Calculated properties

When NaPuCl4 (space group P4/mmm) is calculated with r2SCAN+rVV10, the Pu-projected spin moment magnitude from a calculation with spin-orbit coupling is 4.65 μ_B and the total spin mag. moment incl. SO coupling is 4.88 μB per formula unit.
When TlSn2VF8 (space group P-1) is calculated with r2SCAN+U, the V-projected spin moment magnitude from a calculation with spin-orbit coupling is 1.54 μ_B and the total spin mag. moment incl. SO coupling is 2.00 μB per formula unit.
When Tl2MgRh3F12 (space group R-3m) is calculated with DFT-r2SCAN, the Rh-projected spin moment magnitude from a calculation with spin-orbit coupling is 0.25 μ_B and the total spin mag. moment incl. SO coupling is 1.01 μB per formula unit.
We ran DFT-r2SCAN on LaCrPuO6 (space group P-31c) and found that its Cr-projected spin moment magnitude from a calculation with spin-orbit coupling is 2.21 μ_B, its Pu-projected spin moment magnitude from a calculation with spin-orbit coupling is 2.18 μ_B and its total spin mag. moment incl. SO coupling is 4.84 μB per formula unit.
When Li2Ag3PuO6 (space group C2/m) is calculated with r2SCAN+U, the Pu-projected spin moment magnitude from a calculation with spin-orbit coupling is 1.20 μ_B and the total spin mag. moment incl. SO coupling is 0.97 μB per formula unit.
We ran DFT-r2SCAN on Nb3MnIr4 (space group Pmma) and found that its Mn-projected spin moment magnitude from a calculation with spin-orbit coupling is 3.63 μ_B.
When Y2MnIr3 (space group P6_3/mmc) is calculated with DFT-r2SCAN, the Mn-projected spin moment magnitude from a calculation with spin-orbit coupling is 3.47 μ_B.
When Tl2Ra2Cu2HgO8 (space group I4mm) is calculated with r2SCAN+U, the Cu-projected spin moment magnitude from a calculation with spin-orbit coupling is 0.59 μ_B.
When K2PaU3O12 (space group R-3m) is calculated with DFT-r2SCAN, the U-projected spin moment magnitude from a calculation with spin-orbit coupling is 0.24 μ_B and the total spin mag. moment incl. SO coupling is 0.82 μB per formula unit.
When TaV2InC2 (space group P6_3/mmc) is calculated with DFT-r2SCAN, the V-projected spin moment magnitude from a calculation with spin-orbit coupling is 0.60 μ_B.
We ran DFT-r2SCAN on WMo3Fe8 (space group P3m1) and found that its Fe-projected spin moment magnitude from a calculation with spin-orbit coupling is 2.69 μ_B and its total spin mag. moment incl. SO coupling is 21.34 μB per formula unit.
We ran DFT-r2SCAN on U3Pt4Ga2 (space group C2/m) and found that its U-projected spin moment magnitude from a calculation with spin-orbit coupling is 1.84 μ_B.
We ran DFT-r2SCAN on MnAu14Al (space group P4/mmm) and found that its Mn-projected spin moment magnitude from a calculation with spin-orbit coupling is 4.35 μ_B.
We ran r2SCAN+U on BaSrMnWO6 (space group F-43m) and found that its Mn-projected spin moment magnitude from a calculation with spin-orbit coupling is 4.20 μ_B.
We ran DFT-r2SCAN on Ca3ThPu2N6 (space group C2/m) and found that its Pu-projected spin moment magnitude from a calculation with spin-orbit coupling is 3.53 μ_B and its total spin mag. moment incl. SO coupling is 7.70 μB per formula unit.
When Ta6V3Co3C2 (space group Imm2) is calculated with DFT-r2SCAN, the Co-projected spin moment magnitude from a calculation with spin-orbit coupling is 1.22 μ_B and the total spin mag. moment incl. SO coupling is 3.71 μB per formula unit.